Simulation summary

Q: What does r2SCAN give for Ce2Ir3Be [R-3m]?
A: The mean interband ε2 from 800 to 2500 nm is 49.

Q: What does r2SCAN give for La6CoIr2Au [R3]?
A: The field gradient Vzz (Co) is -0.58 ×10²¹ V/m², the field gradient's asymmetry (Co) is 0.00, the quadrupole coupling size (Co) is 5.91 MHz and the highest NQR line (Co) is 1.27 MHz.

Task: estimate the r2SCAN result for YAgF4 [I41md].
Answer: electron mass (in the ab plane) 0.65 m_e and electron mass (along c) 0.66 m_e

Q: What does r2SCAN+U give for Ag3Cu2PuO6 [C2/m]?
A: The net magnetic moment is 0.00 μB/atom.

Q: What does r2SCAN give for ScPt2Ga [Cmcm]?
A: The mean interband ε2 from 800 to 2500 nm is 24.

Q: What does r2SCAN+rVV10 give for K2CeBr2Cl4 [C2/m]?
A: The volume is 31.3 Å³/atom.

Task: estimate the r2SCAN result for SrCr6S8 [R-3].
Answer: largest spin moment within a sphere 2.88 μB

Task: estimate the r2SCAN result for Sr5CrN5 [C2/m].
Answer: electrons per atom (filled shells, Cr 3d) 4.2, band centre from the valence band top (filled shells, Cr 3d) -4.26 eV, electrons per atom (filled shells, N 2p) 4.5 and band centre from the valence band top (filled shells, N 2p) -2.58 eV